[RPBE//r²SCAN+rVV10] Si(111) capped by a monolayer of F, one on each topmost Si, etch step (*Si)3Si• + C2F6(g) → (*Si)3SiF + CF3(CF2)(g) (the dangling bond taking F from C2F6), 1.15 nm² cell (remark: not checked against measurements): E_ads of the reactant prior to reaction (more negative = stronger binding) = 0.18 eV, overall reaction energy, separated reactants to separated products = -0.38 eV, ΔE_rxn (separated reactants → adsorbed products, before desorption) = -0.23 eV, desorption energy of the product molecule = -0.15 eV
[RPBE//r²SCAN+rVV10] silanol-terminated alpha-cristobalite SiO₂ (101) surface, 4.9 OH nm⁻², all single silanols, etch step (*O)2Si(OH)2 + H3PO4(g) → (*O)Si(OH)2(OPO(OH)2) + *OH (H3PO4 breaking the Si-O back bond; once the site has reacted with 1 H2O), 1.63 nm² cell (remark: not checked against measurements): E_ads of the reactant prior to reaction (more negative = stronger binding) = -0.70 eV, energy of the product relative to the separated reactants = 0.10 eV, product energy relative to the isolated reactants, at the most favourable site found = -0.30 eV